Compound; Symmetry; Case; Method; Remark; Result
tetragonal CaLaZn; I4mm; +1.6% [100] uniaxial strain; MACE-MPA-0 (machine-learned potential); -; "strain energy Es 1.054 meV per atom; axial stress under uniaxial loading (tensile positive) 0.677 GPa"
AuRhSe2; P63/mmc; +4.5% shear strain between [0001] and [11-20]; mBEEF; -; "strain energy Es 2.359 meV per atom; shear stress 0.757 GPa"
NiAs-type niobium monosulfide; P6_3/mmc; +3% [1-100] uniaxial strain; PET-MAD-S 1.6 (machine-learned potential); -; "strain energy Es 6.868 meV per atom; axial stress under uniaxial loading (tensile positive) 4.742 GPa"
monoclinic Mg4La4N4SO3; Cm; biaxially strained by +4.5% in the (001) plane, cell otherwise fixed; DFT-PBEsol; doubtful: two programs disagree under PBEsol; strain energy Es 36.69 meV per atom
orthorhombic V2Cr2Al5; Immm; +2% (001) biaxial strain; PET-OMat-S (machine-learned potential); -; "strain energy Es 7.526 meV per atom; avg. in-plane stress (+ = tension) 3.855 GPa"
orthorhombic RhSn2; Cmce; -2% [100] uniaxial strain; hybrid DFT (HSE06); -; "strain energy Es 3.982 meV per atom; axial stress under uniaxial loading (tensile positive) -3.008 GPa"
AlGaN2; P3m1; +2.4% uniaxial strain along [11-20]; MACE-MPA-0+D3(BJ) (machine-learned potential); -; "strain energy Es 5.053 meV per atom; axial stress under uniaxial loading (tensile positive) 6.069 GPa"
tetragonal V4Co5Sb5; I-4; +2% (100) biaxial strain; PET-OMat-S (machine-learned potential); -; "strain energy Es 9.403 meV per atom; avg. in-plane stress (+ = tension) 4.218 GPa"
wurtzite InSb; P63mc; +1.12% shear strain between [11-20] and [0001]; vdW-DF3-opt2; -; "strain energy Es 0.212 meV per atom; shear stress 0.165 GPa"
rhombohedral MgHg3S2Se2; R3m; +2% (0001) biaxial strain; DFT (r2SCAN); -; "strain energy Es 5.856 meV per atom; avg. in-plane stress (+ = tension) 1.751 GPa"
cubic LiScPdGe; P-43m; -0.5% (111) biaxial strain; DFT (r2SCAN); -; "strain energy Es 0.406 meV per atom; avg. in-plane stress (+ = tension) -0.702 GPa"
orthorhombic Ta5Rh; Cmmm; +3% [100] uniaxial strain; DFT-PBEsol; -; "strain energy Es 7.286 meV per atom; axial stress under uniaxial loading (tensile positive) 5.103 GPa"
orthorhombic TiMoAs2; Pmc2_1; -1% [001] uniaxial strain; PET-OMat-S (machine-learned potential); -; "strain energy Es 0.845 meV per atom; axial stress under uniaxial loading (tensile positive) -1.640 GPa"
orthorhombic BaAg2SiO3Se; Cmm2; +2% (100) biaxial strain; DFT-PBEsol; -; "strain energy Es 3.592 meV per atom; avg. in-plane stress (+ = tension) 1.598 GPa"
NaIn4I5; R-3m; +3.6% biaxial strain in the (0001) plane, other dimensions held; PET-OMat-S (machine-learned potential); -; "strain energy Es 8.648 meV per atom; avg. in-plane stress (+ = tension) 0.857 GPa"
Gd2AgZn; P4/mmm; +1% biaxial strain in the (001) plane; SevenNet-0 (machine-learned potential); -; "strain energy Es 0.870 meV per atom; avg. in-plane stress (+ = tension) 0.579 GPa"
Lu2NiIrAl4; Amm2; +3% biaxial strain in the (010) plane, other dimensions held; MACE-MPA-0 (machine-learned potential); -; "strain energy Es 19.90 meV per atom; avg. in-plane stress (+ = tension) 5.643 GPa"
8H-SiC; P63mc; -2.4% biaxial strain in the (11-20) plane, other dimensions held; EDIP (force field); -; "strain energy Es 20.98 meV per atom; avg. in-plane stress (+ = tension) -13.89 GPa"
tetragonal Sr2FeTaO6; P4/mmm; biaxially strained by +3% in the (001) plane, cell otherwise fixed; PET-OMat-S (machine-learned potential); -; "strain energy Es 26.85 meV per atom; avg. in-plane stress (+ = tension) 10.21 GPa"
trigonal SrMgAg2In2; P-3m1; -0.5% (0001) biaxial strain; HSE12s; doubtful; strain energy Es 0.501 meV per atom
orthorhombic Sn (tin); Cmcm; +1.5% (001) biaxial strain; DFT (r2SCAN); -; "strain energy Es 4.511 meV per atom; avg. in-plane stress (+ = tension) 1.234 GPa"
rhombohedral Mo6Ni7; R-3m; +1% [1-100] uniaxial strain; EAM (force field); -; "strain energy Es 0.966 meV per atom; axial stress under uniaxial loading (tensile positive) 2.305 GPa"
orthorhombic LaPtAlGe; Cmcm; -2% [010] uniaxial strain; MACE-MPA-0 (machine-learned potential); -; "strain energy Es 2.434 meV per atom; axial stress under uniaxial loading (tensile positive) -1.848 GPa"
MoSeTe; Cm; -1.5% biaxial strain in the (100) plane, other dimensions held; rev-vdW-DF2; -; "strain energy Es 6.389 meV per atom; avg. in-plane stress (+ = tension) -2.926 GPa"
rhombohedral Co2FeNiS6; R3; +0.75% [0001] uniaxial strain; SevenNet-l3i5 (machine-learned potential); -; "strain energy Es 0.086 meV per atom; axial stress under uniaxial loading (tensile positive) 0.275 GPa"
inverse spinel magnesium orthotitanate; Imma; -3% (010) biaxial strain; DFT-PBEsol; -; "strain energy Es 19.25 meV per atom; avg. in-plane stress (+ = tension) -9.545 GPa"
monoclinic CuGeO3 (copper germanate); P2_1/c; +3% (001) biaxial strain; PET-OMAD-S (machine-learned potential); -; "strain energy Es 11.48 meV per atom; avg. in-plane stress (+ = tension) 5.408 GPa"
tetragonal Zr5Al3; I4/mcm; -2.25% [001] uniaxial strain; DFT-PBEsol; -; "strain energy Es 5.256 meV per atom; axial stress under uniaxial loading (tensile positive) -3.627 GPa"
triclinic ScICl; P1; biaxially strained by +1.5% in the (001) plane, cell otherwise fixed; rev-vdW-DF2; -; "strain energy Es 2.445 meV per atom; avg. in-plane stress (+ = tension) 1.030 GPa"
PbSnSeTe; P4mm; -1.5% uniaxial strain along [001]; PET-MAD-S 1.6 (machine-learned potential); -; "strain energy Es 3.639 meV per atom; axial stress under uniaxial loading (tensile positive) -0.664 GPa"
tetragonal Cu2NiSn; P4/mmm; -3% [110] uniaxial strain; CHGNet 0.3.0 (machine-learned potential); -; "strain energy Es 5.583 meV per atom; axial stress under uniaxial loading (tensile positive) -4.749 GPa"
spinel trinickel tetraselenide; -; +1.5% (001) biaxial strain; PET-OMat-S (machine-learned potential); -; "strain energy Es 2.692 meV per atom; avg. in-plane stress (+ = tension) 1.633 GPa"